Calculated properties

UAu2Sn (space group R-3m) / DFT-HSE06 / net magnetic moment μ: 0.0 μB/atom